DFT results

SrSc2S4 (Pnma) was studied in r²SCAN, where its energy above hull equals 0.0 meV/atom, its cohesive energy equals 5.41 eV/atom and its density equals 3.34 g/cm³. Within r2SCAN+rVV10 and r2SCAN, SbAsP2 (Cm) is found to have an elastic constant (C11) of 47.1 GPa, an elastic constant (C12) of 15.7 GPa, an elastic constant (C13) of 8.2 GPa, an elastic constant (C22) of 132 GPa, an elastic constant (C23) of 37.3 GPa and an elastic constant (C33) of 34.7 GPa. double perovskite Sr2DyNbO6 was studied in r²SCAN, where its strongest infrared line equals 499 cm-1, its strongest infrared line's intensity equals 1318 km/mol, its total infrared intensity equals 12265 km/mol and its highest polar longitudinal frequency equals 703 cm-1. Within r²SCAN, K3Sc3SnS8 (R-3m) is found to have a rms displacement at 298 K (K, c) of 0.113 Å, a rms displacement at 298 K (K, perpendicular to c) of 0.138 Å, a rms displacement at 298 K (Sc, c) of 0.104 Å, a rms displacement at 298 K (Sc, perpendicular to c) of 0.087 Å, a rms displacement at 298 K (Sn, c) of 0.105 Å and a rms displacement at 298 K (Sn, perpendicular to c) of 0.086 Å. Within r2SCAN with spin–orbit coupling, negative charge carriers (e⁻) in MgCd2S3 (Imm2) is found to have a Seebeck coefficient at 300 K (doping 1e+18 per cm³) of -297 μV/K, a Seebeck coefficient at 300 K (doping 1e+19 per cm³) of -124 μV/K and a Seebeck coefficient at 300 K (doping 1e+20 per cm³) of -33 μV/K. Negative charge carriers (e⁻) in BiAsS3 (Pnma) was studied in r2SCAN with spin–orbit coupling (remark: The undoped crystal's own electrons and holes change the coefficient by 10 μV/K or more up to 10¹⁸ per cm³ at 900 K, and the second set's often at heavier doping and lower temperature too. Those values hang on the gap, and on giving electrons and holes the same relaxation time. r2SCAN usually makes a gap too narrow. HSE06 gives these bands a gap of 1.29 eV), where its Seebeck coefficient at 900 K (doping 1e+18 per cm³) equals -462 μV/K, its Seebeck coefficient at 900 K (doping 1e+19 per cm³) equals -410 μV/K, its Seebeck coefficient at 900 K (doping 1e+20 per cm³) equals -222 μV/K and its Seebeck coefficient at 900 K (doping 1e+21 per cm³) equals -78 μV/K. Mo3Se4 (R-3) (T/K = 300) was studied in r²SCAN (remark: metallic, and in good metals electrons carry most of the heat; the lattice part leaves out scattering by electrons, so may be too high), where its lattice thermal conductivity (a) equals 3.5 W/(m K), its lattice thermal conductivity (b) equals 3.5 W/(m K) and its lattice thermal conductivity (c) equals 3.9 W/(m K). Pb3O4 (P42/mbc) was studied in r2SCAN with spin–orbit coupling, where its undoped conductivity over relaxation time (a, 900 K) equals 0.00090 ×10¹⁸ per Ω m s and its undoped conductivity over relaxation time (c, 900 K) equals 0.00091 ×10¹⁸ per Ω m s.